Computed values

AM05 gives the (110) AuAg5 surface (#123) (film 6.1 angstroms in thickness) a workfunction of 4.3 eV.

r2SCAN gives the (010) BaLa5Sb6 surface (#12) (film 20.8 angstroms in thickness) (remark: doubtful: the cells may differ in a second way, such as a distortion that only some of them made, so their differences needn't come from the stated change) a workfunction of 3.5 eV.

rev-vdW-DF2 gives the (11-20) surface of Hf4C2AsTe (P-6m2) (8.6 Å film) a workfunction of 4.2 eV.

MS-B86bl gives the (100) IrRh3 surface (#139) (film 9.5 angstroms in thickness) a workfunction of 5.1 eV.

PBEsol predicts that the (0001) TaRh3 surface (#166) (film 17.7 angstroms in thickness) has a workfunction of 5.0 eV.

PBEsol predicts that a thin (101)-oriented layer of CuInSn (~11 Å thick ({111} of the parent cubic lattice)) has a workfunction of 4.2 eV.

r2SCAN+SOC predicts that the (100) TiTaSi surface (#129) (film 10.7 angstroms in thickness) has a workfunction of 4.1 eV.

HSE06 gives the (11-20) Mn4AlSnC2 surface (#187) (film 5.9 angstroms in thickness) (remark: not the ground state; doubtful) a workfunction of 4.2 eV.

r2SCAN predicts that the (10-10) surface of Ta3Nb3Pt2 (R32) (10.5 Å film) has a workfunction of 4.0 eV.

r2SCAN+rVV10 predicts that the (0001) ScZr3In3 surface (#176) (film 7.3 angstroms in thickness) has a workfunction of 4.1 eV.

r2SCAN+rVV10 predicts that the (110) surface of Ra2YMoO6 (Fm-3m) (6.0 Å film) has a workfunction of 3.2 eV.

PBEsol gives the (100) BaPt4Si4 surface (#87) (film 16.9 angstroms in thickness) a workfunction of 4.3 eV.

LDA predicts that the (001) CoCrP2 surface (#11) (film 11.6 angstroms in thickness) has a workfunction of 5.4 eV.

HSE12 gives the (10-10) MgFe2 surface (#194) (film 12.4 angstroms in thickness) a workfunction of 3.8 eV.

PBEsol gives the (100) surface of NbNi2Al5 (I4/mmm) (9.8 Å film) a workfunction of 4.5 eV.

mBEEF predicts that the (110) Ti2VSn surface (#123) (film 11.7 angstroms in thickness) has a workfunction of 4.6 eV.

mBEEF predicts that a thin (10-10)-oriented layer of MgYAl (roughly 9 Å in thickness, outermost Y sites occupied by Lu) has a workfunction of 3.9 eV.

PBEsol gives a thin (0001)-oriented layer of Mg2CuAl (film thickness ~13 Å, plane indexed on the ordered lattice, Cd replacing the outermost Mg atoms) a workfunction of 3.7 eV.

HSE06 predicts that the (110) Hf2ZrCo3 surface (#123) (film 4.4 angstroms in thickness) (remark: doubtful) has a workfunction of 4.0 eV.

r2SCAN gives the (001) Pt2Ni surface (#141) (film 5.7 angstroms in thickness) a workfunction of 5.3 eV.

r2SCAN+D3(BJ)-ATM gives the (100) BaZn2Bi2 surface (#139) (film 10.0 angstroms in thickness) a workfunction of 3.7 eV.

PBEsol gives the (001) RhPt8Al2 surface (#12) (film 5.9 angstroms in thickness) a workfunction of 4.9 eV.

HLE17 gives the (110) Mg4Ag5Bi surface (#123) (film 9.5 angstroms in thickness) a workfunction of 4.4 eV.

optB88-vdW predicts that the (001) Au3Cu2 surface (#12) (film 13.4 angstroms in thickness) has a workfunction of 5.2 eV.